According to r2SCAN+rVV10, CuAu(101) on ZrO2(001) (baddeleyite type) has an equilibrium interfacial distance d_0 of 1.86 angstrom. At the r2SCAN+rVV10 level, Be(0001) on monoclinic tungsten trioxide-type WO3(−101) shows an equilibrium interfacial distance d_0 of 1.01 angstrom. At the r2SCAN+rVV10 level, In(101) on SnO2-terminated cubic perovskite-type BaSnO3(001) shows an equilibrium interfacial distance d_0 of 2.33 angstrom. According to r2SCAN+rVV10, Sb(0001) on rock salt-type ZrC(110) has an equilibrium interfacial distance d_0 of 1.87 angstrom.